Computed values

According to rev-vdW-DF2, CH3CHOH adsorbed on the Ru(0001) surface precovered with 5.9 × 10^14 CH3/cm² (lateral cell area: 1.02 nm²) has a net charge of the adsorbed species by Bader analysis of -0.27 e, an adsorbate-induced work function change of 0.01 eV and a highest harmonic wavenumber of the adsorbate of 3521 cm-1. According to rev-vdW-DF2, CH2CCH adsorbed on the (110) facet of tetragonal-phase MoSi2 terminated by molybdenum and silicon has a net charge of the adsorbed species by Bader analysis of -1.74 e, an adsorption-induced work function change at a coverage of one adsorbate per 1.25 nm² of -0.14 eV and a highest harmonic wavenumber of the adsorbate of 3069 cm-1.